Simulation summary

Calculations on vacancy-mediated Sb diffusion in AlTa2C (P63/mmc) (replacing aluminum, with an aluminum-site vacancy as its partner) with DFT-r2SCAN (remark: this method missed its lab check; diffusion in real samples may be far faster) yield an activation energy of diffusion with equilibrium vacancies (against bulk Al) of 3.10 eV.